Relaxed structures from a DFT study of these cases:
- a Se vacancy with added O near the interface of amorphous Al2O3 on monolayer WSe2
- a Se vacancy near the interface of amorphous Al2O3 on monolayer WSe2

They can include metastable forms and reference structures, such as a clean host or a free molecule. Learned potentials proposed many of the starting structures, and made any amorphous part.

A periodic cell (Al64H8O101Se31W16, charge -4), relaxed in r2SCAN+rVV10:
220
Lattice="13.1978 0 0 0 11.4296 0 0 0 19.3007" pbc="T T T"
Se 10.838 0.229 1.55
Se 0.964 0.252 1.608
Se 12.465 8.758 1.638
Se 4.245 0.249 1.668
Se 2.561 3.101 1.689
Se 0.889 5.906 1.707
Se 4.226 5.914 1.702
Se 7.539 5.941 1.703
Se 2.555 8.784 1.674
Se 5.869 8.803 1.724
Se 5.926 3.06 1.751
Se 10.823 5.978 1.831
Se 7.589 0.192 1.874
Se 9.22 3.079 1.91
Se 12.288 3.075 1.945
Se 9.143 8.938 1.857
W 12.475 10.724 3.178
W 0.904 7.831 3.344
W 4.198 7.83 3.345
W 2.577 10.726 3.312
W 0.937 2.111 3.352
W 4.206 2.138 3.368
W 2.553 4.994 3.373
W 5.89 4.99 3.391
W 7.46 7.798 3.409
W 10.849 7.903 3.406
W 5.776 10.689 3.404
W 7.515 2.143 3.497
W 9.145 5.093 3.461
W 12.486 5.064 3.474
W 9.437 10.951 3.54
W 10.691 1.769 3.567
Se 0.839 0.214 4.93
Se 2.546 3.085 5.027
Se 4.204 5.938 5.026
Se 2.548 8.819 4.98
Se 5.794 8.776 5.031
Se 12.466 8.938 4.993
Se 7.463 0.182 5.097
Se 4.153 0.251 5.057
Se 12.434 3.016 5.062
Se 5.815 3.094 5.08
Se 9.163 3.171 5.147
Se 0.954 5.974 5.097
Se 7.48 5.951 5.115
Se 10.831 6.028 5.099
Se 9.152 8.854 5.052
O 10.342 0.518 5.254
Al 10.413 0.513 6.994
H 1.424 8.203 7.027
H 1.591 11.234 7.031
H 7.398 8.957 7.331
H 9.412 6.605 7.5
O 9.651 10.391 7.642
O 12.096 0.743 7.662
O 6.908 9.659 7.789
O 9.102 1.258 7.946
O 1.267 2.287 7.915
O 1.284 7.897 7.944
O 1.401 10.755 7.856
O 9.381 5.761 7.961
O 6.768 6.251 8.149
O 4.154 7.672 8.066
O 6.954 3.558 8.193
Al 8.054 11.114 8.249
O 11.722 3.597 8.322
O 11.98 6.337 8.267
O 12.083 9.247 8.284
O 6.681 0.813 8.44
O 4.201 2.081 8.367
Al 12.798 2.309 8.364
Al 5.282 9.089 8.409
O 4.264 4.884 8.488
Al 5.275 3.464 8.607
O 4.235 10.492 8.598
Al 12.891 10.827 8.645
Al 7.881 5.069 8.697
Al 10.913 5.052 8.687
Al 12.819 7.707 8.651
Al 8.102 2.353 8.831
Al 5.26 6.456 8.847
Al 5.043 0.609 8.971
Al 2.514 2.154 9.032
Al 2.657 7.534 8.979
Al 10.53 9.78 9.02
O 9.223 3.777 9.241
Al 2.394 10.474 9.345
O 2.201 6.055 9.797
O 5.856 8.171 9.773
O 11.449 11.069 9.847
O 9.803 8.462 9.869
O 2.679 0.658 10.023
O 0.714 10.275 10.05
O 8.386 10.685 10.023
Al 3.471 4.807 10.128
O 13.041 1.905 10.191
O 2.858 8.854 10.169
O 2.378 3.37 10.368
O 5.304 3.5 10.447
O 0.028 7.629 10.43
O 7.807 1.975 10.557
O 7.612 5.088 10.63
O 10.564 5.62 10.556
O 4.835 6.032 10.592
O 5.085 0.808 10.72
Al 9.231 4.364 10.903
Al 8.505 9.148 11.048
Al 11.888 0.843 11.118
Al 0.892 6.165 11.058
O 13.14 4.641 11.229
Al 10.615 7.417 11.226
Al 8.556 0.476 11.361
Al 6.195 2.018 11.413
Al 0.769 2.985 11.428
Al 13.096 9.409 11.363
Al 5.989 4.891 11.498
Al 5.717 7.865 11.457
Al 3.49 0.781 11.65
O 10.197 1.11 11.673
O 11.424 8.964 11.809
O 8.967 7.593 11.878
Al 2.941 8.861 11.949
O 6.844 9.151 11.949
O 10.286 3.642 12.118
Al 11.588 4.883 12.137
O 12.565 10.995 12.294
O 1.926 6.324 12.422
O 9.034 10.249 12.443
O 3.588 10.518 12.371
O 7.068 0.643 12.47
O 1.265 9.026 12.518
O 1.823 1.094 12.556
O 12.511 2.031 12.636
O 6.557 3.458 12.598
O 6.394 6.521 12.553
O 11.529 6.606 12.627
O 4.317 7.942 12.561
O 4.201 2.064 12.78
O 1.689 3.589 12.997
O 4.448 4.911 12.957
Al 8.051 6.926 13.146
Al 10.788 10.153 13.081
Al 10.512 2.077 13.223
Al 0.269 0.666 13.472
O 8.712 5.401 13.513
Al 7.356 9.852 13.535
Al 2.538 5.234 13.656
Al 4.921 6.6 13.713
O 8.661 2.405 13.79
O 12.099 4.437 13.792
Al 2.651 2.108 13.864
Al 5.116 3.352 13.853
Al 7.867 3.971 13.876
O 10.729 0.239 14.057
Al 7.451 1.185 14.085
Al 3.892 10.549 14.108
Al 0.368 3.676 14.309
Al 11.714 7.222 14.26
O 7.826 8.255 14.289
Al 1.122 9.13 14.258
O 10.886 8.841 14.389
O 5.529 10.149 14.576
O 0.448 10.705 14.701
O 7.885 11.065 14.745
O 0.897 2.022 14.838
O 6.418 4.412 14.839
O 3.48 6.339 14.752
O 2.83 9.261 14.806
O 3.281 0.619 14.851
O 6.059 1.931 14.878
O 3.581 3.37 14.898
O 0.137 7.808 14.896
O 10.925 2.485 14.952
O 1.316 5.03 14.974
Al 11.134 4.227 15.332
O 5.762 7.124 15.331
O 11.061 6.114 15.492
Al 10.61 0.829 15.741
O 9.396 4.318 16.007
Al 7.491 7.805 16.012
Al 10.506 9.093 16.132
O 12.717 3.766 16.219
Al 4.335 6.591 16.252
O 8.923 1.372 16.419
Al 5.719 10.313 16.355
O 12.23 0.715 16.515
Al 6.54 4.836 16.53
O 9.328 7.861 16.494
O 9.88 10.637 16.523
Al 0.16 10.752 16.527
Al 8.194 11.089 16.509
Al 3.18 0.676 16.623
Al 9.559 6.083 16.645
Al 2.984 9.123 16.631
Al 6.037 1.925 16.657
Al 0.312 2.062 16.693
Al 3.548 3.624 16.657
Al 0.815 4.947 16.663
Al 0.144 7.961 16.74
O 7.653 6.148 16.774
O 7.127 9.379 16.761
O 4.753 4.957 16.934
O 12.107 9.225 16.869
O 4.029 10.544 16.929
O 6.548 0.314 17.039
O 1.3 9.333 16.96
O 1.487 0.646 17.055
O 4.289 2.038 17.112
Al 8.936 2.977 17.084
O 7.097 3.26 17.232
O 1.913 3.655 17.226
O 3.739 7.772 17.287
O 0.501 6.447 17.401
O 10.243 2.948 18.235
O 10.241 5.603 18.161
O 12.817 2.285 18.404
H 11.818 2.44 18.409
H 10.396 3.891 18.483
H 10.41 6.191 18.901
H 13.169 2.717 19.204

A periodic cell (Al64H8O101Se31W16, charge -3, net moment 1 μB), relaxed in r2SCAN+rVV10:
220
Lattice="13.1978 0 0 0 11.4296 0 0 0 19.3007" pbc="T T T"
Se 0.878 0.284 1.635
Se 10.772 0.266 1.553
Se 4.18 0.272 1.681
Se 2.484 3.123 1.702
Se 5.85 3.093 1.746
Se 0.816 5.942 1.723
Se 4.154 5.943 1.706
Se 7.477 5.969 1.72
Se 2.484 8.818 1.681
Se 5.798 8.827 1.717
Se 12.39 8.797 1.659
Se 10.753 6.014 1.83
Se 9.081 8.958 1.846
Se 7.536 0.221 1.866
Se 9.161 3.096 1.907
Se 12.238 3.122 1.923
W 12.381 10.754 3.218
W 2.507 10.752 3.325
W 0.847 2.157 3.372
W 4.143 2.165 3.374
W 2.484 5.019 3.378
W 5.818 5.016 3.393
W 7.39 7.847 3.41
W 0.838 7.869 3.358
W 4.132 7.861 3.35
W 10.766 7.93 3.422
W 5.734 10.706 3.404
W 10.685 1.83 3.548
W 7.443 2.17 3.486
W 9.097 5.107 3.463
W 12.399 5.095 3.481
W 9.377 10.945 3.523
Se 0.781 0.249 4.947
Se 2.482 3.113 5.036
Se 4.137 5.967 5.03
Se 2.487 8.849 4.991
Se 5.729 8.804 5.041
Se 12.396 8.948 5.013
Se 7.434 0.217 5.086
Se 4.103 0.273 5.054
Se 5.754 3.123 5.081
Se 12.368 3.061 5.08
Se 9.108 3.16 5.132
Se 0.882 6.001 5.097
Se 7.42 5.98 5.104
Se 10.756 6.054 5.116
Se 9.083 8.886 5.056
O 10.371 0.509 5.224
Al 10.423 0.502 6.986
H 1.427 8.265 7.056
H 1.613 11.303 7.082
H 7.424 8.87 7.468
O 12.104 0.737 7.649
H 9.425 6.621 7.558
O 9.662 10.38 7.629
O 6.916 9.63 7.795
O 9.102 1.25 7.917
O 1.277 2.26 7.903
O 1.29 7.897 7.948
O 1.41 10.748 7.851
O 9.39 5.749 7.962
O 6.78 6.243 8.143
O 4.165 7.661 8.064
O 6.97 3.545 8.182
O 11.983 6.336 8.236
O 11.741 3.594 8.3
O 12.089 9.242 8.28
Al 8.063 11.097 8.253
O 6.683 0.784 8.42
O 4.212 2.07 8.358
Al 12.809 2.299 8.373
Al 5.283 9.079 8.428
O 4.279 4.869 8.48
Al 5.291 3.449 8.614
O 4.238 10.482 8.589
Al 12.896 10.82 8.647
Al 10.931 5.045 8.688
Al 7.889 5.059 8.705
Al 12.821 7.699 8.655
Al 8.124 2.347 8.827
Al 5.272 6.444 8.852
Al 5.05 0.597 8.97
Al 2.526 2.144 9.029
Al 2.665 7.527 8.979
Al 10.535 9.778 9.023
O 9.241 3.764 9.239
Al 2.4 10.464 9.35
O 2.201 6.045 9.781
O 5.865 8.149 9.778
O 11.458 11.071 9.839
O 9.818 8.446 9.859
O 2.691 0.649 10.018
O 0.721 10.258 10.044
O 8.42 10.671 10.016
Al 3.471 4.803 10.117
O 13.056 1.894 10.186
O 2.872 8.844 10.168
O 2.389 3.361 10.359
O 5.331 3.478 10.444
O 0.028 7.611 10.429
O 7.821 1.951 10.542
O 10.586 5.61 10.546
O 7.626 5.076 10.624
O 4.838 6.008 10.589
O 5.1 0.792 10.716
Al 9.25 4.358 10.902
Al 11.901 0.837 11.121
Al 0.904 6.151 11.058
Al 8.53 9.135 11.052
O 13.157 4.625 11.228
Al 10.637 7.405 11.223
Al 8.576 0.464 11.36
Al 6.212 2.003 11.408
Al 0.788 2.967 11.435
Al 13.109 9.396 11.365
Al 5.997 4.877 11.498
Al 5.74 7.865 11.467
Al 3.506 0.771 11.647
O 10.212 1.105 11.674
O 11.435 8.957 11.802
O 8.989 7.579 11.876
O 6.868 9.149 11.944
Al 2.957 8.845 11.951
O 10.301 3.635 12.118
Al 11.609 4.87 12.139
O 12.582 10.984 12.29
O 1.954 6.314 12.409
O 9.055 10.242 12.441
O 3.598 10.508 12.366
O 7.087 0.633 12.465
O 1.833 1.096 12.545
O 6.416 6.514 12.547
O 1.278 9.012 12.514
O 12.525 2.021 12.628
O 6.578 3.444 12.593
O 11.552 6.595 12.622
O 4.339 7.934 12.563
O 4.219 2.054 12.775
O 1.71 3.584 12.997
O 4.474 4.9 12.957
Al 8.073 6.915 13.147
Al 10.807 10.145 13.079
Al 10.529 2.069 13.226
Al 0.284 0.657 13.468
O 8.733 5.391 13.518
Al 7.376 9.846 13.535
Al 2.562 5.229 13.652
Al 4.946 6.59 13.714
O 8.681 2.395 13.795
O 12.12 4.425 13.792
Al 2.671 2.101 13.858
Al 5.136 3.34 13.852
Al 7.883 3.96 13.866
O 10.752 0.23 14.056
Al 7.466 1.177 14.08
Al 3.912 10.54 14.102
Al 0.393 3.675 14.309
Al 11.736 7.211 14.256
O 7.847 8.248 14.287
Al 1.14 9.122 14.254
O 10.909 8.831 14.385
O 5.549 10.143 14.57
O 0.466 10.697 14.698
O 7.905 11.06 14.744
O 3.295 0.611 14.843
O 0.91 2.015 14.834
O 6.439 4.399 14.837
O 3.503 6.331 14.751
O 2.849 9.252 14.801
O 6.075 1.92 14.875
O 3.599 3.361 14.896
O 0.159 7.798 14.893
O 10.948 2.474 14.956
O 1.337 5.029 14.972
Al 11.158 4.218 15.333
O 5.787 7.115 15.331
O 11.085 6.106 15.489
Al 10.627 0.816 15.741
O 9.43 4.309 16.023
Al 7.513 7.796 16.01
Al 10.528 9.082 16.126
O 12.744 3.759 16.224
Al 4.359 6.584 16.252
Al 5.74 10.308 16.349
O 8.951 1.361 16.434
O 12.245 0.7 16.522
Al 6.566 4.827 16.525
O 9.35 7.853 16.494
O 9.899 10.624 16.52
Al 0.179 10.74 16.523
Al 8.215 11.081 16.507
Al 3.198 0.671 16.613
Al 9.583 6.075 16.64
Al 3.006 9.115 16.623
Al 6.058 1.917 16.652
Al 0.317 2.044 16.675
Al 3.573 3.622 16.654
Al 0.842 4.947 16.662
Al 0.166 7.952 16.732
O 7.678 6.138 16.776
O 7.146 9.372 16.761
O 4.781 4.951 16.936
O 12.128 9.215 16.87
O 4.048 10.539 16.924
O 6.569 0.307 17.04
O 1.322 9.324 16.96
O 1.505 0.642 17.052
O 4.309 2.031 17.111
Al 8.961 2.968 17.09
O 7.12 3.25 17.234
O 1.947 3.675 17.244
O 3.759 7.766 17.288
O 0.514 6.442 17.409
O 10.27 5.611 18.166
O 10.255 2.953 18.265
O 12.844 2.275 18.407
H 11.847 2.451 18.417
H 10.409 3.901 18.493
H 10.489 6.242 18.854
H 0.034 2.798 19.125

A periodic cell (Al64H8O101Se31W16, charge -1, net moment 1 μB), relaxed in r2SCAN+rVV10:
220
Lattice="13.1978 0 0 0 11.4296 0 0 0 19.3007" pbc="T T T"
Se 3.873 0.441 1.736
Se 10.452 0.471 1.671
Se 2.191 3.288 1.739
Se 3.864 6.132 1.722
Se 2.192 9.008 1.731
Se 5.518 9.015 1.736
Se 0.499 0.414 1.797
Se 7.224 0.417 1.829
Se 5.545 3.275 1.765
Se 7.196 6.14 1.753
Se 0.519 6.154 1.764
Se 10.462 6.179 1.811
Se 8.817 9.08 1.809
Se 12.093 9.081 1.804
Se 8.852 3.273 1.855
Se 12.023 3.304 1.878
W 0.556 2.35 3.433
W 3.857 2.343 3.412
W 2.201 5.2 3.399
W 5.522 5.197 3.409
W 3.857 8.042 3.381
W 7.142 8.05 3.413
W 0.562 8.064 3.424
W 2.228 10.912 3.4
W 5.498 10.902 3.428
W 10.446 2.182 3.518
W 7.173 2.338 3.476
W 8.831 5.22 3.469
W 12.096 5.235 3.486
W 10.461 8.08 3.452
W 8.97 11.006 3.485
W 11.953 11.009 3.469
Se 0.541 0.442 5.046
O 10.457 0.475 4.992
Se 2.231 9.012 5.047
Se 3.854 0.45 5.09
Se 7.195 0.416 5.109
Se 2.213 3.309 5.08
Se 5.493 3.303 5.096
Se 12.105 3.262 5.13
Se 3.855 6.144 5.057
Se 0.581 6.159 5.108
Se 7.152 6.157 5.092
Se 10.465 6.191 5.135
Se 5.479 8.988 5.063
Se 8.8 9.022 5.082
Se 12.093 9.065 5.103
Se 8.825 3.282 5.15
Al 10.455 0.473 6.923
H 1.399 8.396 7.137
H 1.622 0.049 7.237
O 12.114 0.703 7.605
H 9.496 6.579 7.648
O 9.7 10.368 7.567
H 7.464 8.628 7.721
O 9.122 1.255 7.814
O 6.973 9.462 7.82
O 1.424 10.733 7.824
O 1.314 2.155 7.878
O 9.426 5.69 8.003
O 4.192 7.581 8.047
O 1.291 7.88 7.955
O 6.816 6.208 8.14
O 7.098 3.484 8.204
O 11.993 6.265 8.248
Al 8.075 11.024 8.245
O 6.636 0.566 8.321
O 4.262 1.998 8.336
O 11.768 3.534 8.285
O 12.102 9.202 8.268
Al 12.846 2.248 8.392
O 4.354 4.763 8.437
Al 5.3 9.006 8.44
Al 5.394 3.349 8.614
O 4.218 10.386 8.56
Al 12.918 10.77 8.64
Al 12.814 7.646 8.668
Al 10.95 4.968 8.779
Al 7.925 5.05 8.775
Al 8.364 2.407 8.875
Al 5.299 6.368 8.861
Al 5.048 0.494 8.954
Al 2.578 2.076 9.011
Al 2.687 7.48 8.956
Al 10.544 9.776 9.018
Al 2.422 10.396 9.345
O 9.354 3.799 9.41
O 2.197 5.983 9.709
O 5.848 8.066 9.799
O 9.911 8.39 9.842
O 11.501 11.059 9.813
O 2.742 0.583 10.001
Al 3.465 4.748 10.029
O 0.749 10.19 10.024
O 8.571 10.6 9.975
O 13.122 1.84 10.175
O 2.892 8.77 10.168
O 2.435 3.297 10.325
O 5.438 3.358 10.42
O 0.03 7.549 10.44
O 7.886 1.806 10.46
O 7.619 5.079 10.613
O 10.671 5.609 10.608
O 4.817 5.884 10.568
O 5.154 0.693 10.699
Al 0.958 6.105 11.046
Al 11.972 0.794 11.12
Al 9.27 4.494 11.125
Al 8.654 9.076 11.052
O 0.049 4.567 11.226
Al 10.775 7.375 11.231
Al 8.67 0.396 11.347
Al 6.293 1.908 11.353
Al 0.862 2.899 11.446
Al 13.176 9.35 11.375
Al 5.995 4.794 11.483
Al 5.814 7.864 11.494
Al 3.569 0.701 11.637
O 10.292 1.046 11.682
O 11.503 8.937 11.808
O 9.115 7.541 11.882
O 6.984 9.103 11.925
Al 3.007 8.756 11.95
O 10.451 3.567 12.11
Al 11.722 4.822 12.154
O 12.664 10.945 12.282
O 7.174 0.571 12.435
O 2.058 6.281 12.364
O 9.144 10.193 12.441
O 3.645 10.437 12.356
O 1.901 1.06 12.531
O 6.47 6.482 12.525
O 1.333 8.954 12.52
O 12.619 1.977 12.623
O 6.643 3.345 12.56
O 11.683 6.559 12.642
O 4.414 7.893 12.578
O 4.286 1.985 12.764
O 1.807 3.547 12.995
O 4.575 4.838 12.958
O 8.779 5.207 13.097
Al 8.142 6.83 13.074
Al 10.898 10.115 13.089
Al 10.629 2.036 13.219
Al 0.361 0.612 13.464
Al 7.496 9.765 13.531
Al 2.653 5.196 13.627
Al 5.042 6.536 13.715
Al 2.76 2.047 13.85
O 8.777 2.322 13.776
Al 5.217 3.264 13.826
Al 7.952 3.861 13.788
O 12.23 4.383 13.808
Al 7.547 1.11 14.049
O 10.857 0.193 14.065
Al 3.995 10.476 14.084
Al 0.506 3.641 14.31
Al 11.845 7.187 14.265
O 7.952 8.132 14.267
Al 1.222 9.088 14.259
O 11.015 8.803 14.395
O 5.636 10.079 14.553
O 3.6 6.283 14.74
O 0.546 10.662 14.708
O 7.996 10.999 14.73
O 3.377 0.548 14.832
O 0.996 1.976 14.837
O 6.587 4.39 14.788
O 2.929 9.201 14.804
O 6.173 1.886 14.855
O 3.696 3.3 14.893
O 0.261 7.76 14.919
O 11.041 2.435 14.968
O 1.436 5.006 14.969
Al 11.265 4.177 15.332
O 5.893 7.045 15.352
O 11.171 6.07 15.475
Al 10.714 0.777 15.744
O 9.512 4.296 15.979
Al 7.619 7.741 16.014
Al 10.625 9.053 16.131
O 12.849 3.722 16.244
Al 4.445 6.529 16.25
Al 5.83 10.26 16.328
O 9.039 1.32 16.424
Al 6.676 4.801 16.485
O 9.452 7.819 16.497
O 9.987 10.589 16.531
Al 0.267 10.699 16.533
Al 8.302 11.039 16.492
Al 3.287 0.621 16.6
O 12.323 0.659 16.556
Al 6.145 1.875 16.632
Al 3.677 3.584 16.647
Al 3.094 9.066 16.619
Al 0.381 1.99 16.655
Al 0.945 4.928 16.658
Al 9.716 6.05 16.664
Al 0.255 7.923 16.744
O 7.238 9.323 16.744
O 7.809 6.089 16.81
O 4.897 4.901 16.915
O 12.219 9.184 16.891
O 4.141 10.486 16.922
O 6.656 0.263 17.021
Al 9.038 2.939 17.041
O 1.415 9.287 16.985
O 1.591 0.615 17.059
O 4.398 1.981 17.106
O 7.205 3.215 17.203
O 2.078 3.715 17.283
O 3.808 7.693 17.288
O 0.484 6.387 17.435
O 10.528 5.639 18.168
O 10.275 2.972 18.282
H 11.421 5.983 18.274
O 12.962 2.277 18.436
H 11.979 2.479 18.447
H 10.465 3.925 18.459
H 0.213 2.917 19.005

A periodic cell (Al64H8O101Se31W16, charge -2), relaxed in r2SCAN+rVV10:
220
Lattice="13.1978 0 0 0 11.4296 0 0 0 19.3007" pbc="T T T"
Se 10.483 0.426 1.525
Se 3.899 0.398 1.707
Se 2.216 3.245 1.72
Se 5.575 3.23 1.741
Se 0.55 6.112 1.744
Se 3.891 6.084 1.71
Se 7.225 6.098 1.725
Se 2.225 8.96 1.714
Se 5.539 8.965 1.716
Se 0.52 0.363 1.786
Se 7.26 0.364 1.815
Se 8.896 3.235 1.849
Se 10.5 6.162 1.823
Se 8.839 9.056 1.803
Se 12.131 9.056 1.798
Se 12.034 3.269 1.879
W 0.585 2.307 3.412
W 3.885 2.298 3.389
W 7.2 2.297 3.45
W 5.559 5.15 3.389
W 2.224 5.154 3.385
W 0.61 8.013 3.41
W 3.884 7.997 3.366
W 7.149 7.998 3.395
W 10.491 8.059 3.443
W 5.509 10.849 3.405
W 2.272 10.86 3.382
W 9.078 11.018 3.445
W 11.907 11.016 3.431
W 10.475 2.04 3.476
W 8.859 5.207 3.453
W 12.131 5.219 3.478
Se 0.552 0.388 5.014
Se 3.887 6.094 5.037
Se 5.501 8.943 5.046
Se 2.263 8.968 5.035
Se 8.819 9.017 5.048
Se 3.884 0.41 5.076
Se 7.239 0.365 5.069
O 10.491 0.443 5.076
Se 8.876 3.232 5.11
Se 12.111 3.207 5.094
Se 2.239 3.259 5.059
Se 5.524 3.255 5.071
Se 0.616 6.117 5.108
Se 7.179 6.113 5.082
Se 10.493 6.172 5.121
Se 12.129 9.057 5.076
Al 10.488 0.448 6.933
H 1.485 8.311 7.094
H 1.651 0.011 7.191
H 7.473 8.786 7.511
O 12.137 0.716 7.642
O 9.732 10.336 7.597
H 9.478 6.616 7.664
O 9.131 1.209 7.798
O 6.967 9.574 7.771
O 1.454 10.75 7.842
O 1.333 2.19 7.898
O 9.449 5.711 7.987
O 1.351 7.888 7.963
O 6.845 6.188 8.143
O 4.224 7.622 8.062
O 7.023 3.491 8.157
O 12.035 6.329 8.186
Al 8.121 11.037 8.233
O 4.272 2.032 8.35
O 11.831 3.583 8.3
O 12.145 9.218 8.286
O 6.743 0.719 8.405
Al 12.867 2.264 8.394
Al 5.331 9.045 8.432
O 4.337 4.834 8.477
Al 5.348 3.414 8.613
O 4.287 10.449 8.572
Al 7.949 4.998 8.71
Al 11.015 5.031 8.687
Al 12.878 7.675 8.66
Al 12.944 10.794 8.657
Al 8.181 2.286 8.788
Al 5.337 6.407 8.852
Al 5.106 0.557 8.965
Al 2.588 2.108 9.03
Al 2.728 7.494 8.986
Al 10.584 9.754 9.029
O 9.301 3.69 9.214
Al 2.45 10.429 9.35
O 2.26 6.009 9.777
O 5.932 8.111 9.77
O 9.887 8.395 9.845
O 11.51 11.051 9.836
O 2.753 0.612 10.015
O 0.776 10.21 10.039
O 8.521 10.622 9.987
Al 3.532 4.77 10.119
O 13.121 1.849 10.185
O 2.941 8.814 10.168
O 2.452 3.325 10.353
O 5.402 3.437 10.436
O 0.077 7.558 10.43
O 7.888 1.885 10.507
O 10.662 5.557 10.529
O 7.703 5.016 10.618
O 4.908 5.968 10.586
O 5.165 0.753 10.708
Al 9.329 4.292 10.875
Al 8.606 9.084 11.049
Al 11.964 0.801 11.131
Al 0.967 6.106 11.063
O 0.028 4.576 11.23
Al 10.712 7.358 11.216
Al 8.649 0.415 11.349
Al 6.289 1.959 11.392
Al 0.859 2.917 11.447
Al 13.175 9.352 11.37
Al 6.067 4.834 11.496
Al 5.814 7.824 11.463
Al 3.572 0.734 11.645
O 10.274 1.07 11.677
O 11.498 8.918 11.792
O 9.064 7.529 11.87
O 6.944 9.109 11.933
Al 3.03 8.807 11.953
O 10.363 3.595 12.118
Al 11.679 4.821 12.142
O 12.647 10.941 12.288
O 2.029 6.27 12.404
O 9.126 10.203 12.427
O 3.663 10.474 12.364
O 7.161 0.596 12.45
O 1.893 1.069 12.535
O 6.494 6.471 12.539
O 1.347 8.97 12.51
O 12.589 1.978 12.623
O 6.653 3.397 12.583
O 11.624 6.548 12.614
O 4.415 7.896 12.559
O 4.283 2.015 12.772
O 1.781 3.548 13.002
O 4.551 4.859 12.95
Al 8.151 6.873 13.149
Al 10.876 10.104 13.077
Al 10.593 2.028 13.234
Al 0.348 0.619 13.468
Al 7.443 9.803 13.533
O 8.807 5.356 13.552
Al 2.637 5.191 13.653
Al 5.025 6.548 13.71
O 8.751 2.356 13.804
Al 5.205 3.296 13.847
O 12.19 4.378 13.794
Al 2.739 2.065 13.856
Al 7.95 3.919 13.854
O 10.824 0.189 14.057
Al 7.532 1.137 14.068
Al 3.983 10.505 14.099
Al 11.808 7.168 14.249
Al 0.468 3.642 14.315
O 7.923 8.21 14.283
Al 1.21 9.085 14.25
O 10.982 8.788 14.378
O 5.622 10.104 14.563
O 3.583 6.291 14.749
O 0.533 10.66 14.699
O 7.978 11.024 14.736
O 3.358 0.573 14.838
O 0.973 1.976 14.834
O 6.51 4.352 14.832
O 2.921 9.214 14.793
O 6.14 1.874 14.866
O 3.668 3.325 14.894
O 0.232 7.758 14.887
O 11.023 2.431 14.963
O 1.409 4.998 14.974
Al 11.232 4.177 15.339
O 5.87 7.067 15.329
O 11.162 6.066 15.485
Al 10.697 0.773 15.744
Al 7.593 7.752 16.009
O 9.522 4.265 16.058
Al 10.602 9.039 16.118
O 12.822 3.721 16.232
Al 4.438 6.545 16.249
Al 5.813 10.267 16.343
O 12.311 0.658 16.542
O 9.033 1.317 16.453
Al 6.644 4.787 16.517
O 9.428 7.81 16.498
O 9.971 10.579 16.514
Al 0.249 10.698 16.523
Al 8.287 11.04 16.5
Al 3.266 0.635 16.608
Al 6.127 1.877 16.643
Al 9.67 6.033 16.644
Al 3.08 9.076 16.613
Al 0.374 1.999 16.669
Al 3.65 3.59 16.652
Al 0.92 4.917 16.663
Al 0.24 7.912 16.722
O 7.762 6.093 16.783
O 7.219 9.33 16.756
O 4.861 4.915 16.937
O 12.2 9.172 16.87
O 4.12 10.502 16.917
O 6.641 0.267 17.035
O 1.396 9.285 16.956
O 1.572 0.609 17.057
O 4.379 1.993 17.108
Al 9.033 2.924 17.109
O 7.19 3.207 17.234
O 2.033 3.663 17.261
O 3.836 7.73 17.284
O 0.578 6.407 17.418
O 10.401 5.591 18.166
O 10.297 2.929 18.322
O 12.931 2.264 18.428
H 11.94 2.454 18.449
H 10.466 3.882 18.514
H 10.748 6.257 18.76
H 0.169 2.86 19.052
